| Crystal | Symmetry | Theory | Result |
|---|---|---|---|
| monoclinic Rb₃Ta₂AsS₁₁ | No. 9 | r²SCAN+rVV10 | electrons per atom (filled shells, S 3p) 4.5; band centre from the valence band top (filled shells, S 3p) -2.55 eV |
| monoclinic thallium lead uranium selenide (Tl₂PbUSe₄) | No. 10 | r²SCAN+rVV10 | net magnetic moment 0.25 μB per atom |
| Eu2Cd2As3 | C2/m | r²SCAN+rVV10 | permittivity at 633 nm (ε1) 12; permittivity at 633 nm (ε2) 7.7 |
| HoSCl | Pmmn | r²SCAN+rVV10 | quadrupole coupling size (Cl) 7.13 MHz; highest NQR line (Cl) 3.80 MHz |